Within DFT-r2SCAN, an In atom (bonded to 5 O; 2.76 Å from the defect) at interstitial H (charge -1; as a hydroxyl; nearest metals In at 2.8 Å, In at 2.8 Å, In at 3.0 Å, In at 3.0 Å and In at 3.2 Å) in amorphous indium-gallium oxide (2:1 In:Ga) (remark: such values missed their lab check, which had only other elements; a learned potential made the glass; metals trap two of the electrons, and in HSE06 such forms are almost never as stable as charge +1; includes a lasting rearrangement of the glass) is found to have a C_Q (e²qQ/h) of ¹¹⁵In of -216 MHz and an asymmetry η_Q of the quadrupole coupling tensor of 0.87.
Within HSE06 on r2SCAN geometries, an In atom (bonded to 6 O; 3.12 Å from the defect) at interstitial H (charge -1; as H on metal; nearest metals In at 1.9 Å, In at 2.7 Å, In at 2.9 Å, In at 3.1 Å and In at 3.2 Å) in glassy In2O3 (remark: such values missed their lab check, which had only other elements; a learned potential made the glass; usually not the lowest form at this charge) is found to have a C_Q (e²qQ/h) of ¹¹⁵In of -259 MHz.
An In atom (bonded to 5 O; to 4 O without the defect; 3.45 Å from the defect) at interstitial H (charge -1; as H on metal; nearest metals Zn at 1.7 Å, In at 1.8 Å, Ga at 2.8 Å, In at 3.3 Å and In at 3.4 Å) in amorphous phase of In-Ga-Zn-O with 4:1:1 cation stoichiometry was studied in HSE06 on r2SCAN geometries (remark: such values missed their lab check, which had only other elements; a learned potential made the glass; usually not the lowest form at this charge), where its C_Q (e²qQ/h) of ¹¹⁵In equals 133 MHz.
An In atom (bonded to 5 O; 2.84 Å from the defect) at an O vacancy (charge +2; the missing O was bonded to 3 In; nearest metals In at 2.1 Å, In at 2.5 Å, In at 2.8 Å, Zn at 3.0 Å and Zn at 3.3 Å) in amorphous indium-zinc oxide (2:1 In:Zn) was studied in DFT-r2SCAN (remark: such values missed their lab check, which had only other elements; a learned potential made the glass; includes a lasting rearrangement of the glass), where its C_Q (e²qQ/h) of ¹¹⁵In equals 213 MHz and its asymmetry η_Q of the quadrupole coupling tensor equals 0.24.
An In atom (bonded to 6 O; 3.60 Å from the defect) at an O vacancy holding one H (charge -1; as H on metal; the missing O was bonded to 2 In and 2 Ga; nearest metals Ga at 1.7 Å, Ga at 1.9 Å, In at 2.9 Å, In at 3.4 Å and In at 3.4 Å) in amorphous In-Ga-Zn oxide (In:Ga:Zn = 3:2:1) was studied in LAK on r2SCAN geometries (remark: such values missed their lab check, which had only other elements; a learned potential made the glass; it may ionize in a larger cell; metals trap two of the electrons, and in HSE06 such forms are almost never as stable as charge +1; includes a lasting rearrangement of the glass), where its C_Q (e²qQ/h) of ¹¹⁵In equals -348 MHz.
An In atom (bonded to 5 O and 1 H; to 6 O without the defect; 2.09 Å from the defect) at an O vacancy holding two H (charge +2; as one H on metal and a hydroxyl; the missing O was bonded to 3 In; nearest metals In at 1.9 Å, In at 2.2 Å, In at 2.7 Å, In at 3.1 Å and In at 3.3 Å) in amorphous In-Zn oxide (In:Zn = 5:1) was studied in DFT-r2SCAN (remark: such values missed their lab check, which had only other elements; a learned potential made the glass; the sign means little, as η is near 1), where its C_Q (e²qQ/h) of ¹¹⁵In equals 114 MHz and its asymmetry η_Q of the quadrupole coupling tensor equals 0.96.
Within LAK on r2SCAN geometries, an In atom (bonded to 6 O; 3.50 Å from the defect) at interstitial H (charge -1; as a hydroxyl; nearest metals Ga at 2.7 Å, Zn at 2.7 Å, In at 2.8 Å, In at 3.0 Å and In at 3.2 Å) in amorphous phase of In-Ga-Zn-O with 10:1:1 cation stoichiometry (remark: such values missed their lab check, which had only other elements; a learned potential made the glass; it may ionize in a larger cell; metals trap two of the electrons, and in HSE06 such forms are almost never as stable as charge +1; includes a lasting rearrangement of the glass) is found to have a C_Q (e²qQ/h) of ¹¹⁵In of -209 MHz.
An In atom (bonded to 6 O at 2.11 to 2.47 Å) in amorphous indium-gallium oxide (1:2 In:Ga) (defect-free, quenched sample 5) was studied in r2SCAN with semicore states (remark: such values missed their lab check, which had only other elements; a learned potential made the glass), where its C_Q (e²qQ/h) of ¹¹⁵In equals 318 MHz.
Within LAK on r2SCAN geometries, an In atom (bonded to 6 O; 3.52 Å from the defect) at an O vacancy holding one H (charge +1; as H on metal; the missing O was bonded to 3 In and 1 Ga; nearest metals In at 2.0 Å, In at 2.1 Å, Ga at 2.4 Å, In at 2.6 Å and In at 3.8 Å) in amorphous In-Ga oxide (In:Ga = 1:1) (remark: such values missed their lab check, which had only other elements; a learned potential made the glass) is found to have a C_Q (e²qQ/h) of ¹¹⁵In of -77 MHz.
An In atom (bonded to 5 O; to 6 O without the defect; 2.77 Å from the defect) at an O vacancy holding one H (charge +1; as H on metal; the missing O was bonded to 3 In and 1 Ga; nearest metals Ga at 1.8 Å, In at 2.2 Å, In at 2.3 Å, In at 2.8 Å and Ga at 3.4 Å) in amorphous indium-gallium oxide (3:1 In:Ga) was studied in LAK on r2SCAN geometries (remark: such values missed their lab check, which had only other elements; a learned potential made the glass), where its C_Q (e²qQ/h) of ¹¹⁵In equals -189 MHz.
An In atom (bonded to 5 O at 2.02 to 2.31 Å) in amorphous In-Ga-Zn oxide (In:Ga:Zn = 3:1:1) (defect-free, quenched sample 7) was studied in r2SCAN with semicore states (remark: such values missed their lab check, which had only other elements; a learned potential made the glass), where its C_Q (e²qQ/h) of ¹¹⁵In equals 280 MHz.
Within LAK on r2SCAN geometries, an In atom (with a share of the trapped electrons; neighbours O at 2.11, 2.21 and 2.22 Å; nearest metal Zn at 2.61 Å; 2.76 Å from the defect) at interstitial H (charge -1; as a hydroxyl; nearest metals In at 2.5 Å, In at 2.6 Å, In at 2.8 Å, In at 2.9 Å and In at 3.3 Å) in amorphous indium-zinc oxide (1:2 In:Zn) (remark: such values missed their lab check, which had only other elements; a learned potential made the glass; metals trap two of the electrons, and in HSE06 such forms are almost never as stable as charge +1; includes a lasting rearrangement of the glass) is found to have a C_Q (e²qQ/h) of ¹¹⁵In of -440 MHz and an asymmetry η_Q of the quadrupole coupling tensor of 0.35.